Simulation summary

## GaSb (F-43m) with Mg on 6.25% of the Ga sites (1.1×10²¹ cm⁻³), periodic array of neutral dopants, at the undoped r2SCAN+rVV10 lattice, site symmetry -43m
DFT (r2SCAN) results
remark: not checked against measurements
average Mg nearest-neighbor distance: 2.725 Å
off-site displacement of the magnesium atom: 0.00 Å
average distance from the original host atom to its nearest neighbors before substitution: 2.643 Å